Computed values

Task: estimate the GW (G0W0@PBE) result for monoclinic ordered Hf0.5Zr0.5S2 [P2/m, No. 10] (-1% biaxial strain parallel to (100)).
Answer: calculated electronic band gap 1.47 eV